Computed values

r2SCAN meta-GGA gives VCr2Cu (P4/nmm) an average volume per atom of 12.9 Å³/atom.

r2SCAN+DMFT on the frontier bands at 600 K, paramagnetic gives Sr2CrTiO6 (Fm-3m) (bands: r2scan, kelvin: 600) a long-lived local moment from DMFT on the frontier bands of 2 μ_B.

HSE06 hybrid DFT gives MgCrS2 (C2/c) a calculated min. direct gap of 1.79 eV.

HSE06 hybrid DFT predicts that Cr2SiO6 (P42/mnm) has a heat of formation of -2.15 eV/atom.

DFT (PBEsol) predicts that Nb3N2 (C2/m) has a ρ_calc of 8.40 g/cc and a N(EF) of 0.35 per eV per atom.

r2SCAN+U gives NaLi2Cu3Ir2O12 (Pn-3) a heat of formation of -1.07 eV/atom.

r2SCAN meta-GGA predicts that TaNbOs6 (P-6m2) has a rigidity modulus of 127 GPa and a Young's modulus of elasticity of 339 GPa.

r2SCAN meta-GGA predicts that the Ta2Mn3Al(11-23) surface (R-3m) has a γ_surf of 2.53 J m⁻².

r2SCAN+rVV10 predicts that Ni5S8 (R-3m) has a ρ_calc of 4.62 g/cc, a cohesive energy of the solid of 4.10 eV/atom and a N(EF) of 0.588 per eV per atom.

r2SCAN meta-GGA gives rhombohedral Cr2S3 (R-3) (remark: the magnetic order is undecided) a total magnetic moment per atom of 0.00 μB/atom.

a learned potential, harmonic, on a structure that the potential relaxed and DFT didn't gives Co2Au2Se5 (P2_1/m) a MLIP-predicted lowest ω_opt(Γ) (< 0 if imaginary) of 29 cm⁻¹, a MLIP highest zone-center phonon frequency without the non-analytical correction of 337 cm⁻¹, a lowest phonon frequency at cell-doubling wavevectors from a machine-learning potential (negative if imaginary) of 13 cm⁻¹, a frequency of the most unstable phonon mode with a machine-learned interatomic potential (negative, or 0 if all modes are stable) of 0 cm⁻¹, a maximum phonon frequency (machine-learning potential) of 338 cm⁻¹ and a mean phonon frequency ⟨ω⟩ (MLIP) of 177 cm⁻¹.

HSE06 hybrid DFT predicts that Th4AuAs3 (R-3m) has a calculated energy band gap of 0.00 eV.

r2SCAN meta-GGA gives ScWGe2 (Pbam) a ρ_calc of 8.99 g/cc, an energy relative to competing phases of 39 meV atom⁻¹, a cohesive energy of the solid of 5.35 eV/atom and a N(EF) of 0.38 per eV per atom.

r2SCAN+U predicts that Tm4FeSbO10 (Pm) has a heat of formation of -3.24 eV/atom.

r2SCAN+rVV10 gives PdGeAs2 (P2_12_12_1) an average volume per atom of 18.9 Å³/atom.

r2SCAN+rVV10 gives Ba4P2S (I-42d) a rigidity modulus of 22 GPa and a Young's modulus of elasticity of 55 GPa.

r2SCAN meta-GGA gives Li3CuBeS3 (Cm) a rigidity modulus of 30 GPa and a Young's modulus of elasticity of 76 GPa.

r2SCAN+rVV10 predicts that SrSbAs2 (C2/m) has an average volume per atom of 27.3 Å³/atom.

r2SCAN+rVV10 predicts that AgZnAs (F-43m) has an average volume per atom of 18.5 Å³/atom.

r2SCAN meta-GGA gives AlPO4 (P42/m) a total magnetic moment per atom of 0.00 μB/atom.

r2SCAN+rVV10 gives Cs2BaSnTe4 (I-42m) a heat of formation of -1.16 eV/atom.

r2SCAN meta-GGA predicts that the YMgCu4(311) surface (F-43m) has a γ_surf of 1.44 J m⁻².

PET-OMat, harmonic, on a structure that the potential relaxed and DFT didn't predicts that PrZn3WN5 (P2_1) has a MLIP-predicted lowest ω_opt(Γ) (< 0 if imaginary) of 75 cm⁻¹, a MLIP highest zone-center phonon frequency without the non-analytical correction of 857 cm⁻¹, a lowest phonon frequency at cell-doubling wavevectors from a machine-learning potential (negative if imaginary) of 44 cm⁻¹, a frequency of the most unstable phonon mode with a machine-learned interatomic potential (negative, or 0 if all modes are stable) of 0 cm⁻¹, a maximum phonon frequency (machine-learning potential) of 864 cm⁻¹ and a mean phonon frequency ⟨ω⟩ (MLIP) of 322 cm⁻¹.

r2SCAN meta-GGA gives YMn3Ni2 (P6/mmm) an average volume per atom of 15.6 Å³/atom.

r2SCAN+rVV10 predicts that Fe2AlSb (P-3m1) (remark: the magnetic order is undecided) has a largest atomic magnetic moment of 2.63 μ_B, a Js of 0.84 T, a magnitude of the spin polarisation P at the Fermi energy of 17 % and an energy gain of the FM state over the most stable alternative spin configuration of -1 meV per magnetic atom.

r2SCAN meta-GGA gives KMn2P2 (I4/mmm) a ρ_calc of 3.36 g/cc, an energy relative to competing phases of -36 meV atom⁻¹, a cohesive energy of the solid of 3.49 eV/atom and a N(EF) of 0.33 per eV per atom.

r2SCAN meta-GGA gives FeCo4Pt2Ga (Amm2) a total magnetic moment per atom of 1.32 μB/atom.

r2SCAN meta-GGA gives Na2NiCoO4 (P2/m) (remark: the magnetic order is undecided) a total magnetic moment per atom of 0.12 μB/atom.

r2SCAN+U+rVV10 predicts that (H3O)Fe2O(AsF6)4F (Pmn21) has an average volume per atom of 12.5 Å³/atom.

evGW0 from r2SCAN gives YIn(BO3)2 (R-3) a minimum vertical QP gap in eigenvalue-only self-consistent GW with fixed W (evGW0) of 7.52 eV.

r2SCAN meta-GGA predicts that TlPr2MnTe5 (Pbam) has an average volume per atom of 33.5 Å³/atom.

r2SCAN meta-GGA predicts that CoMn2O5(OH) (Pmn2_1) has an average volume per atom of 8.2 Å³/atom.